DFT results

| Crystal | Case | Method | Remark | Result |
|---|---|---|---|---|
| hydroxylated (0001) surface of α-Al2O3 with a bridging OH density of 15.3 nm⁻² | reaction O-H* + (O)2MoCl3* → (O)3MoCl2* + HCl (later ligand exchange; following O-H* + MoCl5 → O-MoCl4* + HCl and then O-H* + O-MoCl4* → (O)2MoCl3* + HCl; the grafted Mo is bonded to two O and one OH of the surface), surface supercell of 1.37 nm² | transition-state theory on HSE06-D3(BJ)//r2SCAN+rVV10 | r2SCAN+rVV10 missed its lab check on barriers; a higher saddle may lie on the way; the products lie above the transition state | log10 of the rate constant of crossing the barrier in s⁻¹ (from an intermediate, 100 °C) 6.3; log10 of the rate constant of crossing the barrier in s⁻¹ (from an intermediate, 200 °C) 7.8; log10 of the rate constant of crossing the barrier in s⁻¹ (from an intermediate, 300 °C) 8.8; log10 of the rate constant of crossing the barrier in s⁻¹ (from an intermediate, 400 °C) 9.5 |
| Mo(110), with half a layer of O in threefold hollows (2×1) | reaction H2S → SH* + H* (dissociative adsorption), 1.12 nm² cell | transition-state theory on r2SCAN+rVV10 | this method missed its lab check on barriers | log10 of the rate constant of crossing the barrier in s⁻¹ (from the adsorbed state, 100 °C) 10.9; log10 of the rate constant of crossing the barrier in s⁻¹ (from the adsorbed state, 200 °C) 11.2; log10 of the rate constant of crossing the barrier in s⁻¹ (from the adsorbed state, 300 °C) 11.5; log10 of the rate constant of crossing the barrier in s⁻¹ (from the adsorbed state, 400 °C) 11.6 |
| clean Si(001)-2×1 with one Sb atom at the nearest top-layer site of the same type, not bonded to the site | reaction SiH2Cl2(g) → SiHCl2* + H* (dissociative adsorption) at the two atoms of one dimer (bare Si and bare Si), surface supercell of 2.36 nm² | transition-state theory on r2SCAN+rVV10 | this method missed its lab check on barriers | log10 of the rate constant of crossing the barrier in s⁻¹ (from the adsorbed state, 800 °C) 11.2; log10 of the rate constant of crossing the barrier in s⁻¹ (from the adsorbed state, 1000 °C) 11.3 |
| otherwise hydrogen-terminated Si(001) 2x1 surface | reaction PH2* + H* → PH* + H2(g) (elimination from an adsorbed fragment; the group's H leaves with the other site's H, and its P atom bonds to that site) at the two atoms of one dimer (Si-PH2 and Si-H), surface supercell of 2.36 nm² | transition-state theory on rev-vdW-DF2//r2SCAN+rVV10 | not checked against measurements; a spin crossing wasn't calculated | log10 of the rate constant of crossing the barrier in s⁻¹ (400 °C) -2.4; log10 of the rate constant of crossing the barrier in s⁻¹ (600 °C) 1.5; log10 of the rate constant of crossing the barrier in s⁻¹ (800 °C) 3.9; log10 of the rate constant of crossing the barrier in s⁻¹ (1000 °C) 5.6 |
| a-SiO2 (4.1 OH/nm²) | reaction O-H* + SiMe3(NHSiMe3) → O-SiMe2(NHSiMe3)* + CH4 (first ligand exchange), simulation cell of area 1.45 nm² | transition-state theory on HSE06-D3(BJ)//r2SCAN+rVV10 with a ωB97M-V cluster correction | r2SCAN+rVV10 missed its lab check on barriers; one patch of a glass that a learned potential made | log10 of the rate constant of crossing the barrier in s⁻¹ (from the adsorbed state, 100 °C) -7.7; log10 of the rate constant of crossing the barrier in s⁻¹ (from the adsorbed state, 200 °C) -3.2; log10 of the rate constant of crossing the barrier in s⁻¹ (from the adsorbed state, 300 °C) -0.2; log10 of the rate constant of crossing the barrier in s⁻¹ (from the adsorbed state, 400 °C) 1.9 |
| Ir(111), with a quarter layer of O in fcc hollows (2×2) | reaction Ru(EtCp)2 → C14H17Ru* + H* (dissociative adsorption), surface supercell of 1.02 nm² | transition-state theory on rev-vdW-DF2//r2SCAN+rVV10 | r2SCAN+rVV10 missed its lab check on barriers; a higher saddle may lie on the way | log10 of the rate constant of crossing the barrier in s⁻¹ (from the adsorbed state, 100 °C) 0.3; log10 of the rate constant of crossing the barrier in s⁻¹ (from the adsorbed state, 200 °C) 2.9; log10 of the rate constant of crossing the barrier in s⁻¹ (from the adsorbed state, 300 °C) 4.5; log10 of the rate constant of crossing the barrier in s⁻¹ (from the adsorbed state, 400 °C) 5.7 |
| pristine Ru(0001) surface | reaction Ti(NMe2)4 → Ti(NMe2)3* + NMe2* (dissociative adsorption), surface supercell of 1.01 nm² | transition-state theory on rev-vdW-DF2//r2SCAN+rVV10 | r2SCAN+rVV10 missed its lab check on barriers | log10 of the rate constant of crossing the barrier in s⁻¹ (from the adsorbed state, 100 °C) 3.1; log10 of the rate constant of crossing the barrier in s⁻¹ (from the adsorbed state, 200 °C) 5.2; log10 of the rate constant of crossing the barrier in s⁻¹ (from the adsorbed state, 300 °C) 6.7; log10 of the rate constant of crossing the barrier in s⁻¹ (from the adsorbed state, 400 °C) 7.6 |
| otherwise hydrogen-terminated Ge(001) 2x1 surface | reaction SiH2Cl* → SiH* + HCl(g) (elimination from an adsorbed fragment; the group's Cl leaves with one of its own H atoms) at the two atoms of one dimer (Ge-SiH2Cl and Ge-H), surface supercell of 2.56 nm² | transition-state theory on ωB97M-V//r2SCAN+rVV10 | not checked against measurements | log10 of the rate constant of crossing the barrier in s⁻¹ (from the start of the path, 300 °C) -14.1; log10 of the rate constant of crossing the barrier in s⁻¹ (from the start of the path, 400 °C) -9.9; log10 of the rate constant of crossing the barrier in s⁻¹ (from the start of the path, 500 °C) -6.9 |
| H-covered GaN(0001) | reaction SiH2(g) + H* → SiH3* (insertion in a surface bond) at a surface Ga atom, H on three top atoms in four, 1.05 nm² cell | transition-state theory on rev-vdW-DF2//r2SCAN+rVV10 | not checked against measurements | log10 of the rate constant of crossing the barrier in s⁻¹ (from the adsorbed state, 700 °C) 10.3; log10 of the rate constant of crossing the barrier in s⁻¹ (from the adsorbed state, 900 °C) 10.8; log10 of the rate constant of crossing the barrier in s⁻¹ (from the adsorbed state, 1100 °C) 11.1 |
| adsorbate-free Si(001)-(2×1) | reaction PH3(g) → PH2* + H* (dissociative adsorption; PH2 goes to the Si atom and H to the Ga atom) at the two atoms of one dimer (bare Si and bare Ga), surface supercell of 2.36 nm² | transition-state theory on rev-vdW-DF2//r2SCAN+rVV10 | r2SCAN+rVV10 missed its lab check on barriers; the adsorbed state is at another site | log10 of the rate constant of crossing the barrier in s⁻¹ (from the adsorbed state, 400 °C) 5.3; log10 of the rate constant of crossing the barrier in s⁻¹ (from the adsorbed state, 600 °C) 7.0; log10 of the rate constant of crossing the barrier in s⁻¹ (from the adsorbed state, 800 °C) 8.1; log10 of the rate constant of crossing the barrier in s⁻¹ (from the adsorbed state, 1000 °C) 8.8 |
| otherwise hydrogen-terminated Si(001) 2x1 surface | reaction SbH3(g) → SbH2* + H* (dissociative adsorption; SbH2 goes to the Ge atom and H to the Si atom) at the two atoms of one dimer (bare Si and bare Ge), surface supercell of 2.36 nm² | transition-state theory on ωB97M-V//r2SCAN+rVV10 with a CCSD(T) cluster correction | r2SCAN+rVV10 missed its lab check on barriers | log10 of the rate constant of crossing the barrier in s⁻¹ (from the adsorbed state, 800 °C) 10.0; log10 of the rate constant of crossing the barrier in s⁻¹ (from the adsorbed state, 1000 °C) 10.3 |
| clean AlAs (110) | reaction Te (adatom) + As (top layer) → Te (top layer) + As (adatom) (an adatom's exchange into the top layer), surface supercell of 1.36 nm² | transition-state theory on r2SCAN+rVV10 | not checked against measurements; a spin crossing wasn't calculated; its electronic state is in doubt | log10 of the rate constant of crossing the barrier in s⁻¹ (400 °C) 4.2; log10 of the rate constant of crossing the barrier in s⁻¹ (550 °C) 5.7; log10 of the rate constant of crossing the barrier in s⁻¹ (700 °C) 6.8 |
| otherwise H-covered Si(001)-2×1, with one C atom in the nearest like top site that isn't bonded to the site | reaction SiH2Cl2(g) → SiH2Cl* + Cl* (dissociative adsorption) at the two atoms of one dimer (bare Si and bare Si), 2.36 nm² cell | transition-state theory on rev-vdW-DF2//r2SCAN+rVV10 | r2SCAN+rVV10 missed its lab check on barriers | log10 of the rate constant of crossing the barrier in s⁻¹ (from the adsorbed state, 800 °C) 11.0; log10 of the rate constant of crossing the barrier in s⁻¹ (from the adsorbed state, 1000 °C) 11.1 |
| hydroxylated bixbyite In2O3(111), with 3.4 bridging OH per nm² | reaction OH* + MeSO3H → O3SMe* + H2O (surface group's replacement), 1.78 nm² cell | transition-state theory on RPBE//r2SCAN+rVV10 | not checked against measurements; a barrierless path may exist; a higher saddle may lie on the way; a lower path may exist; the product isn't quite the equation's; the products lie above the transition state; the saddle covers only a later part of the step | log10 of the rate constant of crossing the barrier in s⁻¹ (from the start of the path, 100 °C) 11.8; log10 of the rate constant of crossing the barrier in s⁻¹ (from the start of the path, 200 °C) 12.0; log10 of the rate constant of crossing the barrier in s⁻¹ (from the start of the path, 300 °C) 12.2 |
| hydroxylated monoclinic HfO2(001) with 7.6 bridging OH/nm² | reaction O-H* + O-HfCl3* → (O)2HfCl2* + HCl (later ligand exchange; following O-H* + HfCl4 → O-HfCl3* + HCl; the grafted Hf is bonded to two O and one OH of the surface; one surface proton has also moved), surface supercell of 1.06 nm² | transition-state theory on rev-vdW-DF2//r2SCAN+rVV10 | r2SCAN+rVV10 missed its lab check on barriers; may be largely strain; the products lie above the transition state; the saddle may be that of another motion | log10 of the rate constant of crossing the barrier in s⁻¹ (100 °C) -3.3; log10 of the rate constant of crossing the barrier in s⁻¹ (200 °C) 0.3; log10 of the rate constant of crossing the barrier in s⁻¹ (300 °C) 2.7; log10 of the rate constant of crossing the barrier in s⁻¹ (400 °C) 4.3 |
| anatase TiO2(001) ALD starting surface with 4.7 terminal hydroxyls (OH) per nm² | reaction O-H* + TiCl4 → O-TiCl3* + HCl (first ligand exchange), surface supercell of 1.28 nm² | transition-state theory on HSE06-D3(BJ)//r2SCAN+rVV10 | r2SCAN+rVV10 missed its lab check on barriers; a more strongly bound state lies off this path; other bonds change too; the products lie above the transition state | log10 of the rate constant of crossing the barrier in s⁻¹ (from the adsorbed state, 100 °C) 10.9; log10 of the rate constant of crossing the barrier in s⁻¹ (from the adsorbed state, 200 °C) 11.3; log10 of the rate constant of crossing the barrier in s⁻¹ (from the adsorbed state, 300 °C) 11.5; log10 of the rate constant of crossing the barrier in s⁻¹ (from the adsorbed state, 400 °C) 11.7 |
| β-Si3N4(0001) bearing 6.0 NH2 groups and 6.0 NH groups per nm² | reaction N-MoCl4* + NH3 + NH3 → N-MoCl3(NH2)* + NH3·HCl (co-reactant's ligand exchange; following N-H* + MoCl5 → N-MoCl4* + HCl; the grafted Mo is bonded to one N of the surface; one surface proton has also moved), surface supercell of 1.50 nm² | transition-state theory on r2SCAN+rVV10 | this method missed its lab check on barriers; the products lie above the transition state; the saddle may be that of another motion | log10 of the rate constant of crossing the barrier in s⁻¹ (from the adsorbed state, 100 °C) -1.2; log10 of the rate constant of crossing the barrier in s⁻¹ (from the adsorbed state, 200 °C) 1.5; log10 of the rate constant of crossing the barrier in s⁻¹ (from the adsorbed state, 300 °C) 3.2; log10 of the rate constant of crossing the barrier in s⁻¹ (from the adsorbed state, 400 °C) 4.5 |
| otherwise H-passivated GaN(0001) slab in which one Al replaces the nearest like top-layer atom not bonded to the reactive site | reaction CH3* + H* → CH4(g) (recombinative desorption) at two neighbouring top atoms (Ga-CH3 and Ga-H), H on 3 of every 4 surface atoms, 1.05 nm² slab cell | transition-state theory on r2SCAN+rVV10 | this method missed its lab check on barriers | log10 of the rate constant of crossing the barrier in s⁻¹ (700 °C) 0.1; log10 of the rate constant of crossing the barrier in s⁻¹ (900 °C) 2.3; log10 of the rate constant of crossing the barrier in s⁻¹ (1100 °C) 3.9 |
| CoCl2(10-14) | ligand transfer Cl* + Zn(C2H5)2 → C2H5* + ZnCl(C2H5), which hands C2H5 to a top Co atom (originally bonded to 5 Cl), 1.49 nm² cell | transition-state theory on r2SCAN+rVV10 | this method missed its lab check on barriers; a lower path may exist; a spin crossing wasn't calculated; the products lie above the transition state | log10 of the rate constant of crossing the barrier in s⁻¹ (from the adsorbed state, 150 °C) 3.2; log10 of the rate constant of crossing the barrier in s⁻¹ (from the adsorbed state, 250 °C) 5.1; log10 of the rate constant of crossing the barrier in s⁻¹ (from the adsorbed state, 350 °C) 6.3 |
| hydroxylated rutile SnO2(110), with 4.7 terminal OH and 4.7 bridging OH per nm² | reaction O-InMe2* + H2O → O-InMe(OH)* + CH4 (co-reactant's ligand exchange; following O-H* + InMe3 → O-InMe2* + CH4; the grafted In is bonded to one O and one OH of the surface), 1.29 nm² cell | transition-state theory on r2SCAN+rVV10 | this method missed its lab check on barriers; a lower path may exist; sensitive to the slab's thickness | log10 of the rate constant of crossing the barrier in s⁻¹ (from the adsorbed state, 300 °C) 5.0; log10 of the rate constant of crossing the barrier in s⁻¹ (from the adsorbed state, 400 °C) 6.3 |
| bare c(4×4)β-reconstructed GaAs(001) surface | reaction PH2C(CH3)3(g) → PHC(CH3)3* + H* (dissociative adsorption) at the two atoms of one dimer (bare As and bare As), middle dimer of the dimer group, 1.28 nm² slab cell | transition-state theory on rev-vdW-DF2//r2SCAN+rVV10 | r2SCAN+rVV10 missed its lab check on barriers | log10 of the rate constant of crossing the barrier in s⁻¹ (from the adsorbed state, 400 °C) -0.5; log10 of the rate constant of crossing the barrier in s⁻¹ (from the adsorbed state, 550 °C) 1.9; log10 of the rate constant of crossing the barrier in s⁻¹ (from the adsorbed state, 700 °C) 3.6 |
| Nb(110) with 0.8×10¹⁴ cm⁻² F adsorbed on the terrace | etch step *NbF3 + *F → NbF4(g) (the Nb is an adatom, and takes F from the terrace), cell area 1.23 nm² | transition-state theory on r2SCAN+rVV10 | not checked against measurements; a higher saddle may lie on the way; the products lie above the transition state | log10 of the rate constant of crossing the barrier in s⁻¹ (25 °C) 3.1; log10 of the rate constant of crossing the barrier in s⁻¹ (250 °C) 7.7; log10 of the rate constant of crossing the barrier in s⁻¹ (600 °C) 10.1 |
| otherwise clean Ge(001)-2×1 in which one Sb atom replaces the first atom's dimer partner | reaction H* + H* → H2(g) (recombinative desorption) at neighbouring atoms of two dimers in one row (Ge-H and Ge-H), surface supercell of 2.56 nm² | transition-state theory on r2SCAN+rVV10 | this method missed its lab check on barriers | log10 of the rate constant of crossing the barrier in s⁻¹ (300 °C) -0.4; log10 of the rate constant of crossing the barrier in s⁻¹ (400 °C) 1.6; log10 of the rate constant of crossing the barrier in s⁻¹ (500 °C) 3.1 |
| hydroxylated hexagonal La2O3(0001) at a coverage of 10.0 OH per nm² | reaction O-H* + AlMe2Cl → O-AlMeCl* + CH4 (first ligand exchange), surface supercell of 1.20 nm² | transition-state theory on ωB97M-V//r2SCAN+rVV10 | r2SCAN+rVV10 missed its lab check on barriers; a higher saddle may lie on the way; a lower path may exist | log10 of the rate constant of crossing the barrier in s⁻¹ (from the adsorbed state, 100 °C) -0.8; log10 of the rate constant of crossing the barrier in s⁻¹ (from the adsorbed state, 200 °C) 1.9; log10 of the rate constant of crossing the barrier in s⁻¹ (from the adsorbed state, 300 °C) 3.7; log10 of the rate constant of crossing the barrier in s⁻¹ (from the adsorbed state, 400 °C) 4.9 |